Simulation summary

Compound; Symmetry; Case; Theory; Remark; Isotropic ⁴⁵Sc hyperfine coupling a [MHz]; Axial ⁴⁵Sc hyperfine coupling b (A∥ = a + 2b) [MHz]
wurtzite AlN; P63mc; Sc on Al's site next to interstitial N, charge +2, spin 1/2, about Cs symmetry, nucleus: Sc with 6 N at 2.00 to 2.34 Å, part of the defect, 2.33 Å from the atom with the most spin; HSE06; transition-metal guests' couplings missed their lab check; -14.4; 1.25
ordered Hf0.5Zr0.5O2; Pc, no. 7; scandium–titanium defect pair (Sc_Hf–Ti_Hf), polar orthorhombic phase, Hf and Zr in alternate (001) planes, charge 0, spin 1/2, about C1 symmetry, nucleus: Sc with 7 O at 2.10 to 2.32 Å, part of the defect, 2.16 Å from the atom with the most spin; HSE06; "transition-metal guests' couplings missed their lab check; a lower, rearranged state exists"; -14.8; 0.27
monoclinic HfO2; -; carbon–scandium defect pair (C_O–Sc_Hf), charge 0, spin 1/2, on the O site with 3 Hf at a mean 2.08 Å, about C1 symmetry, nucleus: Sc with 6 O at 2.11 to 2.22 Å and 1 C at 2.29 Å, part of the defect, 2.29 Å from the atom with the most spin; HSE06; transition-metal guests' couplings missed their lab check; 8.92; 3.08
4H-SiC; P63mc, no. 186; boron–scandium defect pair (B_Si–Sc_Si), 4H polytype, charge -1, spin 1/2, on the hexagonal site of Si and the quasi-cubic site of Si, about Cs symmetry, nucleus: Sc with 5 C at 2.09 to 2.81 Å, part of the defect, 2.15 Å from the atom with the most spin; DD-PBE0 on HSE06 geometries; transition-metal guests' couplings missed their lab check; 81.4; 31.0